Computed values

HfCoAs2 (P-3m1) by r2SCAN with spin-orbit coupling, self-consistent → magnetic anisotropy constant K (r²SCAN, self-consistent) -1.61 MJ/m³, E_MCA per magnetic atom (self-consistent r2SCAN+SOC) -0.682 meV
MnNi (Pnma) by r2SCAN with spin-orbit coupling, self-consistent → magnetic anisotropy constant K (r²SCAN, self-consistent) 0.11 MJ/m³, E_MCA per magnetic atom (self-consistent r2SCAN+SOC) 0.016 meV
WMnB (Pnma) by r2SCAN with spin-orbit coupling, self-consistent → magnetic anisotropy constant K (r²SCAN, self-consistent) 1.69 MJ/m³, E_MCA per magnetic atom (self-consistent r2SCAN+SOC) 0.337 meV
MnFeAs (P-62m) by r2SCAN with spin-orbit coupling, self-consistent → magnetic anisotropy constant K (r²SCAN, self-consistent) -0.37 MJ/m³, E_MCA per magnetic atom (self-consistent r2SCAN+SOC) -0.046 meV
Ta3MnFe2 (P-3m1) by r2SCAN with spin-orbit coupling, self-consistent → magnetic anisotropy constant K (r²SCAN, self-consistent) 0.32 MJ/m³, E_MCA per magnetic atom (self-consistent r2SCAN+SOC) 0.085 meV
Cs2KFeF6 (Fm-3m) by the calculation of magnetocrystalline anisotropy (cubic symmetry alone, to second order) → magnetic anisotropy constant K (r²SCAN, self-consistent) 0.00 MJ/m³, E_MCA per magnetic atom (self-consistent r2SCAN+SOC) 0.000 meV, magnetic anisotropy field μ₀H_K calculated self-consistently with r²SCAN 0.0 T, upper bound on (BH)_max from self-consistent r2SCAN 0 kJ/m³, self-consistent magnetic hardness factor κ at the r2SCAN level 0.00
Ir2MnAl (P4/mmm) by r2SCAN with spin-orbit coupling, self-consistent → magnetic anisotropy constant K (r²SCAN, self-consistent) 2.15 MJ/m³, E_MCA per magnetic atom (self-consistent r2SCAN+SOC) 0.738 meV
CeCo4Ga (P-6m2) by r2SCAN with spin-orbit coupling, self-consistent → magnetic anisotropy constant K (r²SCAN, self-consistent) -1.14 MJ/m³, E_MCA per magnetic atom (self-consistent r2SCAN+SOC) -0.123 meV
MnOsIrGa (F-43m) by r2SCAN with spin-orbit coupling, self-consistent → magnetic anisotropy constant K (r²SCAN, self-consistent) 17.00 MJ/m³, E_MCA per magnetic atom (self-consistent r2SCAN+SOC) 5.777 meV
W2FeB2 (P4/mbm) by r2SCAN with spin-orbit coupling, self-consistent → magnetic anisotropy constant K (r²SCAN, self-consistent) 1.20 MJ/m³, E_MCA per magnetic atom (self-consistent r2SCAN+SOC) 0.394 meV
Hf2MnFe (P4/mmm) by r2SCAN with spin-orbit coupling, self-consistent → magnetic anisotropy constant K (r²SCAN, self-consistent) 2.99 MJ/m³, E_MCA per magnetic atom (self-consistent r2SCAN+SOC) 0.610 meV
MnSc2O2I4 (P-4m2) by r2SCAN with spin-orbit coupling, self-consistent → magnetic anisotropy constant K (r²SCAN, self-consistent) -0.49 MJ/m³, E_MCA per magnetic atom (self-consistent r2SCAN+SOC) -0.695 meV